Simulation summary

monoclinic Ba1 In2 O4 in P2₁/m, monoclinic, Mg dopant on an In site, on the 2e position, fractional coordinates 0.84, 0.25, 0.89 | r²SCAN with HSE06 band edges (remark: further charges may be stable) | zero-phonon transition energy for electron capture by the q = 0 defect: 2.69 eV | relaxation energy E_rel (electron capture, initial charge 0): 0.88 eV | average vibrational quantum for electron capture by a centre of charge 0: 42 meV | lower-bound estimate of the Huang–Rhys parameter S for electron trapping in charge state 0: 21.0 | classical barrier height Eb for radiationless electron capture at defect charge 0: 0.94 eV | Eem (radiative e⁻ capture, initial charge 0): 1.82 eV
orthorhombic Cd1 Se2 Zn1(010) in Pmn2₁, orthorhombic, Zn termination above Se, from the bulk band edges | r²SCAN+rVV10 | CBM depth below vacuum: 4.62 eV
quartz-type GeO₂, O vacancy defect paired with a H interstitial | DFT-HSE06 (remark: v_O–H_i(+3) may not be converged) | association energy (Vac(O)⁺² + Hᵢ⁺¹ -> (Vac(O)-Hᵢ)⁺³, isolated defects minus complex): -0.78 eV
rhombohedral Ba3 O6 Pt1 Zn1 in R3̄c, rhombohedral, N dopant on an O site | DD-RSH-CAM | ε(+1/0) − Ev: 1.50 eV | donor ionization energy (+1/0): 4.04 eV | acceptor ionization energy (0/-1): 2.82 eV | Ec − ε(0/-1): 2.71 eV